DFT results

[DFT-r2SCAN] gamma-O₃W (remark: no self-trapped carrier was found): electron self-trapping energy = 0.00 eV
[DFT-r2SCAN] Rb2CaHgF6 (space group P21/c): electron self-trapping energy = 1.25 eV, depth of the self-trapped electron's level = 3.04 eV, self-trapping energy of an electron on a metal or metalloid = 1.25 eV
[DFT-r2SCAN] alpha-NaO₅PTi: electron self-trapping energy = 0.74 eV, depth of the self-trapped electron's level = 1.66 eV
[DFT-r2SCAN] InO₆TlW (space group P321, no. 150): electron self-trapping energy = 0.21 eV, depth of the self-trapped electron's level = 0.99 eV